Calculated properties

Task: estimate the r2SCAN+rVV10 result for the (001) surface of Tl2CO3 in No. 12 (thickness t = 6.4 Å).
Answer: ionization energy 5.63 eV

Q: What does MVS give for a 2D slab of AgS2 in No. 69 (1L)?
A: The ionization energy is 5.93 eV.

Q: What does r2SCAN+rVV10 give for the (110) surface of AgYBaSe3 in No. 63 (thickness t = 12.1 Å)?
A: The ionization energy is 4.93 eV.

Task: estimate the HSE12s result for the (100) surface of AlBN2 in No. 115 (thickness t = 9.8 Å).
Answer: ionization energy 6.47 eV

Q: What does HSE06 give for the (11-20) surface of BaSrTe2 in R3m (9.4 Å film)?
A: The ionization energy is 4.69 eV.

Q: What does HSE06 give for the (11-20) surface of AcCsS2 in No. 166 (thickness t = 6.6 Å)?
A: The ionization energy is 4.25 eV.

Task: estimate the optPBE-vdW result for a 2D slab of YClBr2 in No. 12 (layer count 2).
Answer: ionization energy 7.66 eV

Task: estimate the r2SCAN result for a 2D slab of HfSSe.
Answer: ionization energy 6.15 eV

Task: estimate the LDA+U result for the (010) surface of LiMnF4 in P21/c (4.6 Å film).
Answer: ionization energy 8.48 eV

Q: What does HSE06 give for a 2D slab of ZnSnS2 in No. 186 (1L) (remark: doubtful)?
A: The ionization energy is 4.52 eV.

Task: estimate the r2SCAN+rVV10 result for the (010) surface of Ga4Se3Te3 in Cm (6.1 Å film).
Answer: ionization energy 5.74 eV

Task: estimate the HLE17 result for a 2D slab of PtSn2HfSe8 in No. 8 (1L).
Answer: ionization energy 7.21 eV

Task: estimate the HSEsol result for a sheet of NbReS4 in P-1 (1 layer).
Answer: ionization energy 6.37 eV

Task: estimate the PBEsol result for a (100) surface slab of CdK2SiTe4 (around 13 Å in thickness, indices relative to the ordered structure's axes, outermost Te exchanged for Se).
Answer: ionization energy 5.21 eV

Task: estimate the HSE06 result for the (001) surface of Sr5Se4Te in No. 87 (thickness t = 6.3 Å).
Answer: ionization energy 5.14 eV

Task: estimate the PBEsol result for the (100) surface of SrLi2GeS4 in No. 121 (thickness t = 16.3 Å).
Answer: ionization energy 6.41 eV

Task: estimate the r2SCAN+rVV10 result for the (11-20) surface of wurtsalt ZrZnN2 (thickness t = 6.5 Å).
Answer: ionization energy 4.57 eV

Task: estimate the HSE06 result for the (11-20) surface of CuGePS in No. 160 (thickness t = 3.7 Å).
Answer: ionization energy 5.98 eV

Task: estimate the optB88-vdW result for a 2D slab of YSiTe3 in No. 162 (layer count 3).
Answer: ionization energy 5.79 eV

Task: estimate the HSEsol result for the (110) surface of Ba2MgBi2 in Cmc21 (4.8 Å film).
Answer: ionization energy 3.46 eV

Q: What does HSE06 give for the (11-20) surface of Al2In3P3Sb2 in No. 160 (thickness t = 6.3 Å)?
A: The ionization energy is 5.41 eV.

Task: estimate the PBEsol result for the (10-10) surface of CsKNa2Te2 in P-3m1 (18.5 Å film).
Answer: ionization energy 4.07 eV

Task: estimate the PBEsol+SOC result for the (0001) surface of hexagonal HoH3O3 (thickness t = 3.5 Å).
Answer: ionization energy 3.78 eV

Task: estimate the PBEsol result for the (11-20) surface of SnPbPo2 in No. 166 (thickness t = 4.6 Å).
Answer: ionization energy 4.29 eV

Q: What does r2SCAN+D3(BJ) give for a 2D slab of SiSe in No. 36 (1L)?
A: The ionization energy is 4.98 eV.

Task: estimate the HSE06 result for the (010) surface of TaGaO4 in No. 33 (thickness t = 13.9 Å).
Answer: ionization energy 9.10 eV

Task: estimate the HLE17 result for the (010) surface of BaI4 in No. 2 (thickness t = 15.7 Å).
Answer: ionization energy 7.11 eV

Task: estimate the r2SCAN-L result for a 2D slab of W2S3Te in No. 8 (1L) (remark: doubtful).
Answer: ionization energy 5.83 eV

Q: What does sX-LDA give for the (11-20) surface of Cd2PbSTe2 in No. 156 (thickness t = 7.0 Å)?
A: The ionization energy is 5.51 eV.

Q: What does LDA give for the (010) surface of Zn4CdS3Te2 in No. 44 (thickness t = 8.1 Å)?
A: The ionization energy is 5.10 eV.

Task: estimate the HSEsol result for a (010) film of Hg3ZnS4 (about 8 Å thick (on the ordered crystal's own axes), with Te for the outermost S).
Answer: ionization energy 5.48 eV

Task: estimate the r2SCAN result for the (100) surface of AuLiS2 in No. 12 (thickness t = 16.8 Å).
Answer: ionization energy 6.19 eV